Relaxed structures from a DFT study of Ir on W's site at the ⟨100⟩ edge dislocation in W (Im-3m)

They can include metastable forms and reference structures, such as a clean host or a free molecule. Learned potentials proposed many of the starting structures, and made any amorphous part.

The defect in the dipole's cell (IrW587), relaxed in PBEsol with the first 384 atoms held:
588
Lattice="33.445 0 0 0.0809 31.2054 2.2307 0 0 8.9226" pbc="T T T"
W 2.45 0.112 2.232
W 15.821 0.064 2.232
W 5.795 0.27 2.232
W 12.425 0.322 2.232
W 9.115 0.389 2.233
W 17.658 2.068 2.232
W 0.664 2.185 2.232
W 3.999 2.333 2.232
W 14.274 2.309 2.232
W 7.396 2.539 2.232
W 10.779 2.627 2.232
W 22.636 4.068 2.231
W 25.859 4.076 2.231
W 19.402 4.161 2.232
W 29.096 4.163 2.231
W 16.137 4.323 2.232
W 32.348 4.284 2.231
W 2.171 4.414 2.232
W 12.809 4.541 2.233
W 5.481 4.56 2.232
W 8.957 4.834 2.232
W 21.084 6.326 2.231
W 24.266 6.288 2.231
W 27.449 6.329 2.231
W 17.896 6.437 2.232
W 30.641 6.422 2.231
W 0.392 6.541 2.232
W 14.69 6.59 2.232
W 3.595 6.667 2.232
W 11.393 6.681 2.233
W 6.807 6.814 2.232
W 22.718 8.534 2.231
W 25.854 8.534 2.232
W 19.59 8.608 2.232
W 28.993 8.598 2.231
W 16.487 8.743 2.232
W 32.126 8.707 2.232
W 1.792 8.837 2.232
W 13.454 8.913 2.232
W 4.85 8.987 2.232
W 7.802 9.185 2.233
W 10.563 9.183 2.232
W 21.205 10.814 2.231
W 24.3 10.77 2.231
W 27.401 10.803 2.231
W 18.135 10.932 2.232
W 30.495 10.9 2.231
W 0.12 11.032 2.232
W 15.109 11.109 2.232
W 3.159 11.185 2.232
W 12.132 11.34 2.232
W 6.156 11.366 2.233
W 9.147 11.52 2.232
W 22.769 13.034 2.231
W 25.846 13.027 2.231
W 19.71 13.134 2.232
W 28.918 13.105 2.231
W 31.969 13.237 2.232
W 16.683 13.304 2.232
W 1.557 13.392 2.232
W 13.679 13.516 2.232
W 4.576 13.559 2.232
W 7.603 13.698 2.233
W 10.657 13.694 2.232
W 18.22 15.505 2.232
W 33.437 15.603 2.232
W 15.21 15.702 2.232
W 3.022 15.76 2.233
W 6.063 15.893 2.233
W 9.124 15.944 2.233
W 12.184 15.875 2.233
W 1.46 17.969 2.232
W 4.512 18.101 2.233
W 13.72 18.072 2.232
W 7.584 18.179 2.233
W 10.661 18.172 2.233
W 2.935 20.306 2.233
W 6.028 20.403 2.233
W 9.13 20.437 2.233
W 12.224 20.392 2.233
W 4.436 22.608 2.233
W 13.839 22.598 2.232
W 7.576 22.673 2.232
W 10.712 22.672 2.233
W 2.789 24.784 2.233
W 5.981 24.877 2.233
W 9.164 24.918 2.233
W 12.345 24.88 2.233
W 4.334 27.044 2.233
W 14.027 27.045 2.232
W 7.571 27.131 2.233
W 10.794 27.138 2.233
W 2.628 29.161 2.232
W 5.926 29.295 2.233
W 12.462 29.318 2.232
W 9.198 29.371 2.233
W 0.782 0.036 4.463
W 4.119 0.189 4.463
W 14.101 0.205 4.463
W 7.46 0.346 4.463
W 10.766 0.388 4.463
W 32.454 2.115 4.462
W 15.971 2.182 4.463
W 2.324 2.257 4.463
W 5.684 2.424 4.463
W 12.457 2.529 4.462
W 9.075 2.605 4.463
W 21.022 4.102 4.462
W 24.245 4.059 4.462
W 27.475 4.113 4.462
W 17.77 4.238 4.462
W 30.719 4.221 4.462
W 0.532 4.348 4.462
W 14.488 4.428 4.463
W 3.808 4.481 4.462
W 7.179 4.674 4.463
W 10.594 4.912 4.462
W 22.674 6.297 4.462
W 25.855 6.3 4.462
W 19.489 6.374 4.462
W 29.042 6.37 4.462
W 16.29 6.512 4.463
W 32.237 6.48 4.462
W 1.988 6.603 4.462
W 5.187 6.731 4.463
W 13.061 6.655 4.463
W 8.479 6.904 4.462
W 24.284 8.525 4.462
W 21.151 8.563 4.462
W 27.423 8.559 4.462
W 30.56 8.65 4.462
W 18.032 8.67 4.462
W 0.24 8.77 4.463
W 14.951 8.826 4.463
W 3.329 8.908 4.463
W 11.968 9.009 4.462
W 6.335 9.067 4.464
W 9.197 9.36 4.463
W 22.75 10.782 4.462
W 25.85 10.777 4.462
W 28.95 10.845 4.462
W 19.666 10.865 4.462
W 16.614 11.014 4.463
W 32.033 10.962 4.462
W 1.644 11.107 4.463
W 13.614 11.212 4.463
W 4.661 11.273 4.463
W 7.637 11.475 4.463
W 10.658 11.481 4.463
W 24.307 13.019 4.462
W 21.236 13.073 4.462
W 27.384 13.057 4.462
W 18.192 13.211 4.462
W 30.446 13.166 4.462
W 0.043 13.313 4.463
W 15.179 13.408 4.463
W 3.068 13.475 4.463
W 6.085 13.639 4.463
W 12.176 13.619 4.463
W 9.13 13.722 4.463
W 31.923 15.524 4.463
W 16.715 15.603 4.463
W 1.507 15.683 4.463
W 4.54 15.831 4.463
W 13.7 15.797 4.463
W 7.59 15.933 4.464
W 10.656 15.926 4.463
W 2.984 18.04 4.463
W 15.238 17.995 4.463
W 12.194 18.133 4.463
W 6.046 18.15 4.464
W 9.123 18.187 4.464
W 13.764 20.341 4.463
W 4.48 20.361 4.463
W 7.579 20.429 4.463
W 10.68 20.424 4.464
W 2.869 22.557 4.463
W 6.007 22.647 4.463
W 12.279 22.643 4.463
W 9.146 22.681 4.463
W 4.387 24.836 4.464
W 13.94 24.833 4.463
W 7.574 24.906 4.463
W 10.756 24.91 4.463
W 2.711 26.986 4.463
W 5.955 27.093 4.463
W 9.185 27.148 4.463
W 12.408 27.104 4.463
W 4.28 29.231 4.463
W 14.113 29.237 4.463
W 7.566 29.345 4.463
W 10.829 29.363 4.463
W 2.45 0.112 6.693
W 15.821 0.064 6.694
W 5.795 0.27 6.694
W 12.425 0.322 6.694
W 9.115 0.389 6.694
W 17.658 2.068 6.693
W 0.664 2.185 6.693
W 3.999 2.333 6.693
W 14.274 2.309 6.694
W 7.396 2.539 6.694
W 10.779 2.627 6.694
W 22.636 4.068 6.693
W 25.859 4.076 6.693
W 19.402 4.161 6.693
W 29.096 4.163 6.693
W 16.137 4.323 6.693
W 32.348 4.284 6.693
W 2.171 4.414 6.693
W 12.809 4.541 6.694
W 5.481 4.56 6.694
W 8.957 4.834 6.694
W 21.084 6.326 6.693
W 24.266 6.288 6.693
W 27.449 6.329 6.693
W 17.896 6.437 6.693
W 30.641 6.422 6.693
W 0.392 6.541 6.693
W 14.69 6.59 6.693
W 3.595 6.667 6.693
W 11.393 6.681 6.694
W 6.807 6.814 6.693
W 22.718 8.534 6.693
W 25.854 8.534 6.693
W 19.59 8.608 6.693
W 28.993 8.598 6.693
W 16.487 8.743 6.693
W 32.126 8.707 6.693
W 1.792 8.837 6.693
W 13.454 8.913 6.693
W 4.85 8.987 6.694
W 7.802 9.185 6.694
W 10.563 9.183 6.694
W 21.205 10.814 6.693
W 24.3 10.77 6.692
W 27.401 10.803 6.693
W 18.135 10.932 6.693
W 30.495 10.9 6.693
W 0.12 11.032 6.693
W 15.109 11.109 6.693
W 3.159 11.185 6.693
W 12.132 11.34 6.693
W 6.156 11.366 6.694
W 9.147 11.52 6.694
W 22.769 13.034 6.693
W 25.846 13.027 6.693
W 19.71 13.134 6.693
W 28.918 13.105 6.693
W 31.969 13.237 6.693
W 16.683 13.304 6.693
W 1.557 13.392 6.693
W 13.679 13.516 6.694
W 4.576 13.559 6.694
W 7.603 13.698 6.694
W 10.657 13.694 6.694
W 18.22 15.505 6.693
W 33.437 15.603 6.694
W 15.21 15.702 6.693
W 3.022 15.76 6.694
W 6.063 15.893 6.694
W 9.124 15.944 6.694
W 12.184 15.875 6.694
W 1.46 17.969 6.694
W 4.512 18.101 6.694
W 13.72 18.072 6.694
W 7.584 18.179 6.694
W 10.661 18.172 6.694
W 2.935 20.306 6.694
W 6.028 20.403 6.694
W 9.13 20.437 6.694
W 12.224 20.392 6.694
W 4.436 22.608 6.694
W 13.839 22.598 6.694
W 7.576 22.673 6.694
W 10.712 22.672 6.694
W 2.789 24.784 6.694
W 5.981 24.877 6.694
W 9.164 24.918 6.694
W 12.345 24.88 6.694
W 4.334 27.044 6.694
W 14.027 27.045 6.694
W 7.571 27.131 6.694
W 10.794 27.138 6.694
W 2.628 29.161 6.694
W 5.926 29.295 6.694
W 12.462 29.318 6.694
W 9.198 29.371 6.694
W 0.782 0.036 8.924
W 4.119 0.189 8.924
W 14.101 0.205 8.925
W 7.46 0.346 8.925
W 10.766 0.388 8.925
W 32.454 2.115 8.924
W 15.971 2.182 8.924
W 2.324 2.257 8.924
W 5.684 2.424 8.925
W 12.457 2.529 8.924
W 9.075 2.605 8.925
W 21.022 4.102 8.924
W 24.245 4.059 8.924
W 27.475 4.113 8.924
W 17.77 4.238 8.924
W 30.719 4.221 8.924
W 0.532 4.348 8.924
W 14.488 4.428 8.925
W 3.808 4.481 8.924
W 7.179 4.674 8.924
W 10.594 4.912 8.924
W 22.674 6.297 8.924
W 25.855 6.3 8.924
W 19.489 6.374 8.924
W 29.042 6.37 8.923
W 16.29 6.512 8.924
W 32.237 6.48 8.924
W 1.988 6.603 8.924
W 5.187 6.731 8.925
W 13.061 6.655 8.925
W 8.479 6.904 8.924
W 24.284 8.525 8.924
W 21.151 8.563 8.924
W 27.423 8.559 8.924
W 30.56 8.65 8.924
W 18.032 8.67 8.924
W 0.24 8.77 8.924
W 14.951 8.826 8.924
W 3.329 8.908 8.924
W 11.968 9.009 8.924
W 6.335 9.067 8.925
W 9.196 9.36 8.925
W 22.75 10.782 8.924
W 25.85 10.777 8.924
W 28.95 10.845 8.924
W 19.666 10.865 8.924
W 16.614 11.014 8.925
W 32.033 10.962 8.924
W 1.644 11.107 8.925
W 13.614 11.212 8.924
W 4.661 11.273 8.925
W 7.637 11.475 8.925
W 10.658 11.481 8.925
W 24.307 13.019 8.924
W 21.236 13.073 8.924
W 27.384 13.057 8.924
W 18.192 13.211 8.924
W 30.446 13.166 8.924
W 0.043 13.313 8.925
W 15.179 13.408 8.924
W 3.068 13.475 8.924
W 6.085 13.639 8.925
W 12.176 13.619 8.925
W 9.13 13.722 8.925
W 31.923 15.524 8.924
W 16.715 15.603 8.924
W 1.507 15.683 8.924
W 4.54 15.831 8.924
W 13.7 15.797 8.924
W 7.59 15.933 8.924
W 10.656 15.926 8.924
W 2.984 18.04 8.924
W 15.238 17.995 8.924
W 12.194 18.133 8.924
W 6.046 18.15 8.924
W 9.123 18.187 8.924
W 13.764 20.341 8.924
W 4.48 20.361 8.924
W 7.579 20.429 8.924
W 10.68 20.424 8.924
W 2.869 22.557 8.924
W 6.007 22.647 8.924
W 12.279 22.643 8.924
W 9.146 22.681 8.924
W 4.387 24.836 8.924
W 13.94 24.833 8.924
W 7.574 24.906 8.924
W 10.756 24.91 8.924
W 2.711 26.986 8.924
W 5.955 27.093 8.924
W 9.185 27.148 8.924
W 12.408 27.104 8.924
W 4.28 29.231 8.924
W 14.113 29.237 8.924
W 7.566 29.345 8.924
W 10.829 29.363 8.924
W 24.236 1.834 2.231
W 20.968 1.9 2.231
W 27.501 1.903 2.231
W 30.797 2.041 2.232
W 21.249 15.335 2.229
W 24.307 15.264 2.231
W 27.367 15.314 2.228
W 30.408 15.446 2.232
W 22.78 17.523 2.228
W 25.827 17.514 2.229
W 28.853 17.646 2.229
W 19.757 17.691 2.229
W 31.873 17.813 2.232
W 16.749 17.901 2.232
W 24.295 19.704 2.219
W 27.281 19.831 2.234
W 21.307 19.854 2.228
W 30.274 20.016 2.23
W 18.325 20.091 2.23
W 33.311 20.174 2.233
W 15.295 20.273 2.232
W 22.892 21.987 2.225
W 25.661 21.993 2.248
W 28.586 22.216 2.233
W 19.99 22.277 2.234
W 31.64 22.366 2.233
W 1.304 22.499 2.233
W 16.944 22.458 2.233
W 22.026 24.425 2.204
W 26.577 24.388 2.186
W 29.837 24.533 2.237
W 18.741 24.606 2.235
W 33.037 24.664 2.233
W 15.536 24.768 2.232
W 24.296 26.357 2.222
W 20.649 26.641 2.243
W 27.953 26.62 2.232
W 31.257 26.787 2.234
W 1.081 26.923 2.232
W 17.305 26.878 2.234
W 22.611 28.621 2.234
W 25.994 28.62 2.221
W 19.167 28.9 2.234
W 29.421 28.86 2.232
W 32.759 29.02 2.232
W 15.777 29.135 2.233
W 24.309 30.809 2.23
W 20.991 30.917 2.235
W 27.62 30.914 2.232
W 17.604 31.144 2.233
W 30.971 31.09 2.232
W 22.605 1.849 4.463
W 25.864 1.852 4.463
W 19.315 1.978 4.461
W 29.144 1.968 4.462
W 22.775 15.282 4.462
W 25.839 15.274 4.462
W 19.731 15.409 4.462
W 28.89 15.373 4.462
W 24.303 17.491 4.462
W 21.258 17.583 4.462
W 27.347 17.561 4.462
W 30.363 17.729 4.462
W 18.254 17.797 4.462
W 33.387 17.893 4.462
W 22.785 19.717 4.462
W 25.798 19.72 4.462
W 28.771 19.931 4.462
W 19.826 19.986 4.463
W 31.786 20.098 4.463
W 1.397 20.243 4.463
W 16.818 20.189 4.462
W 24.241 21.861 4.462
W 27.093 22.133 4.462
W 21.475 22.169 4.463
W 30.097 22.296 4.463
W 18.481 22.37 4.462
W 33.189 22.436 4.463
W 15.398 22.536 4.463
W 24.902 24.347 4.463
W 20.367 24.509 4.462
W 28.204 24.468 4.462
W 31.433 24.601 4.463
W 1.19 24.727 4.463
W 17.143 24.691 4.463
W 22.589 26.396 4.463
W 26.224 26.524 4.462
W 29.61 26.715 4.462
W 18.973 26.771 4.462
W 32.895 26.857 4.463
W 15.664 26.967 4.463
W 24.308 28.582 4.462
W 20.927 28.731 4.462
W 27.731 28.763 4.463
W 31.097 28.944 4.462
W 17.465 29.021 4.462
W 0.973 29.091 4.463
W 22.657 30.838 4.462
W 25.958 30.838 4.462
W 19.315 31.018 4.462
W 29.298 31.006 4.462
W 32.642 31.168 4.462
W 24.237 1.832 6.692
W 20.968 1.901 6.693
W 27.5 1.903 6.693
W 30.796 2.04 6.693
W 21.249 15.335 6.695
W 24.307 15.264 6.694
W 27.367 15.314 6.695
W 30.408 15.446 6.693
W 22.78 17.523 6.696
W 25.827 17.513 6.695
W 28.853 17.646 6.696
W 19.757 17.691 6.695
W 31.873 17.813 6.693
W 16.749 17.901 6.694
W 24.295 19.704 6.705
W 27.281 19.831 6.69
W 21.306 19.853 6.697
W 30.274 20.016 6.695
W 18.325 20.091 6.694
W 33.311 20.174 6.693
W 15.295 20.273 6.693
W 22.892 21.985 6.7
W 25.661 21.995 6.676
W 28.586 22.216 6.691
W 19.99 22.277 6.691
W 31.64 22.366 6.692
W 1.304 22.499 6.693
W 16.945 22.458 6.693
W 22.027 24.425 6.72
W 26.577 24.389 6.74
W 29.837 24.533 6.689
W 18.741 24.606 6.69
W 33.037 24.664 6.692
W 15.537 24.768 6.694
W 24.295 26.357 6.701
W 20.649 26.641 6.681
W 27.953 26.619 6.693
W 31.258 26.787 6.691
W 1.081 26.923 6.693
W 17.305 26.878 6.691
W 22.61 28.621 6.69
W 25.994 28.62 6.702
W 19.167 28.9 6.69
W 29.422 28.86 6.693
W 32.759 29.02 6.693
W 15.777 29.135 6.693
W 24.309 30.809 6.694
W 20.992 30.917 6.689
W 27.62 30.914 6.693
W 17.604 31.144 6.692
W 30.971 31.09 6.693
W 22.605 1.849 8.923
W 25.864 1.852 8.923
W 19.315 1.978 8.925
W 29.143 1.968 8.924
W 22.776 15.288 8.924
W 25.839 15.279 8.923
W 19.733 15.413 8.924
W 28.889 15.374 8.923
W 24.303 17.499 8.923
W 21.269 17.607 8.923
W 27.338 17.581 8.923
W 30.362 17.728 8.924
W 18.254 17.796 8.924
W 33.387 17.894 8.924
W 22.825 19.8 8.924
W 25.766 19.786 8.923
W 28.769 19.93 8.923
W 19.824 19.982 8.924
W 31.787 20.098 8.924
W 1.397 20.244 8.924
W 16.817 20.19 8.924
W 21.49 22.144 8.924
W 27.097 22.109 8.923
W 30.108 22.289 8.924
W 18.482 22.368 8.924
W 24.296 22.383 8.923
W 33.192 22.435 8.924
W 15.398 22.535 8.924
W 28.277 24.444 8.924
W 20.331 24.49 8.924
W 31.446 24.597 8.924
W 1.194 24.726 8.924
W 17.138 24.69 8.924
Ir 24.3 24.88 8.922
W 22.281 26.482 8.924
W 26.33 26.462 8.924
W 29.627 26.713 8.924
W 18.965 26.771 8.924
W 32.897 26.856 8.924
W 15.664 26.967 8.924
W 24.298 28.556 8.923
W 20.862 28.777 8.923
W 27.74 28.759 8.923
W 31.099 28.946 8.924
W 17.464 29.023 8.924
W 0.973 29.091 8.924
W 22.657 30.835 8.923
W 25.958 30.834 8.923
W 19.304 31.03 8.924
W 29.296 31.006 8.924
W 32.641 31.168 8.924
